Formula & System & Theory & QTAIM charge of the Sn atom [e] & Total Bader charge of the ligands [e] & Outward displacement of the Sn atom [Å] & Shortest bond distance from the Sn atom to the surface [Å] & Number of remaining Sn–surface bonds \\
\hline
(001) SnF$_{4}$ & top Sn atom (originally bonded to 6 F) carrying 1 tfac (the surface has 1 F fewer; tfac = trifluoroacetylacetonate), 1.65 nm^2 surface supercell & r2SCAN+rVV10 & 2.80 & -0.52 & 0.25 & 2.10 & 4 \\